{"formula": "unsupported slab model of β-Ga₂O₃(100) built from 6 cation layers of the C2/m crystal", "case": "p(2×1), bare surfaces, 1 Al_Ga per 35 Å² cell in the top cation layer, hkl on a = 12.2, b = 3.0, c = 5.8 Å", "xc": "PBEsol on r²SCAN+rVV10 geometries", "remark": "not checked against measurements", "solution energy (taking up corundum and giving off β-Ga2O3) [eV per Al]": 0.339, "change in vacuum-level discontinuity on dopant incorporation (surface near the dopants minus remote surface) [eV]": -0.05}
{"formula": "ZrSi2", "sg": "Cmcm", "case": "Cl on Si's site near Si on Zr's site", "xc": "r²SCAN + defect scattering theory", "remark": "not checked against measurements; less reliable, as a host atom has left its site; another form has nearly the same energy", "Tr(Δρ_0)/(3c) (c → 0) [μΩ cm per at.%]": 111, "specific residual resistivity along the a axis (dilute limit) [μΩ cm per at.%]": 77.6, "specific residual resistivity along the b axis (dilute limit) [μΩ cm per at.%]": 198, "specific residual resistivity along the c axis (dilute limit) [μΩ cm per at.%]": 57.7}
{"formula": "lone Ni adatom on an octahedrally coordinated (1T) ZrS₂ monolayer", "xc": "r²SCAN+rVV10", "remark": "this method missed its lab check on metal adatoms", "adsorption energy relative to the free atom (negative = bound) [eV]": -4.505}
{"formula": "single H atom on a pristine freestanding 1H-WS₂ monolayer", "case": "in its as-landed position", "xc": "RPBE-D3(0) on r²SCAN+rVV10 geometries", "net magnetic moment [μ_B]": 1}